Calculations on LaHg2Al (Fm-3m) with LDA yield a formation energy per atom of -0.5 eV per atom. With HSE06, we obtain for CrFCl2 (Immm) ((001) biaxial strain, ε = -1%) a magnetic moment per atom of 0.8 μB/atom. Calculations on Pb2Zn3S5 (R3m) with optB88-vdW yield a V/N of 26 Å³/atom. Calculations on Sr2La2ZnW2O12 (R-3m) with r2SCAN yield a V/N of 13 Å³/atom.